[DFT (PBE)] BiSbS3, two-dimensional crystal, in-plane strain: +1.5%, biaxial (remark: doubtful): hole mass (harmonic mean over directions) = 1.213 m_e
[BLYP] SnScSbTe4, sheet: hole mass (harmonic mean over directions) = 0.346 m_e
[r2SCAN meta-GGA] GeSi3O8 (space group C2/m, monoclinic): hole mass (harmonic mean over directions) = 1.257 m_e
[DFT (PBE)] GeSiS2Se2 (space group C2, monoclinic), C2 chemical order, 50% hetero-pairs: hole mass (harmonic mean over directions) = 0.541 m_e